Simulation summary

According to r2SCAN, Rh4IrPtCu6 (Cm) has a volume of 12.9 Å³ per atom.

According to PBEsol, Al2 O7 Si2 (C2/m, monoclinic) has a bulk modulus of 200 GPa.

At the r²SCAN+SOC level, Ga1 La1 Pt2 (R-3m, rhombohedral) shows a calculated band gap of 0.00 eV.

At the LDA level, Bi1 Cl1 Zn1 (Cmcm, orthorhombic) shows a volume of 26.7 Å³ per atom.

At the HSE06 level, Mn1 S4 V2 (P-1, triclinic) (remark: not the ground state) shows a magnetic moment of 0.00 μB per atom.

According to GFN1-xTB (tight binding), InAl4P5 (Imm2) (+4.5% shear strain between [100] and [001]) has an energy relative to the unstrained cell of 6.307 meV/atom and a shear stress of 2.003 GPa.

According to PET-OMat-S (machine-learned potential), Ir1 Ni1 Si2 (Pmn21, orthorhombic) has a shear modulus (Hill average) of 83.06 GPa, a Young's modulus (Hill average) of 216.8 GPa, a Poisson's ratio (Hill average) of 0.305, a longitudinal speed of sound in a polycrystal of 5.610 km/s, a transverse speed of sound in a polycrystal of 2.970 km/s and an elastic Debye temperature of 414.7 K.

According to r2SCAN, Ge2 Mo1 Sn1 (Pmc21, orthorhombic) (on the lattice of SnPbGe2) has a mean distance to the nearest neighbour of 2.641 Å and a mean distance from the Mo site to its 4 nearest neighbours of 2.599 Å.

At the HSE06 level, MgGeP2 (I-42d) (+1.5% shear strain between [100] and [001]) (remark: without LO-TO splitting) shows a highest zone-center phonon of 393 cm⁻¹.

At the LDA level, YSH (P-6m2) shows a calculated smallest direct gap of 1.906 eV.

At the r2SCAN level, Fr3OBr (P63/mmc) shows an electron effective mass of 0.29 electron masses.

According to HSE06, Ca2 Fe1 O3 (P-3m1, trigonal) has a magnetic moment of 0.67 μB per atom.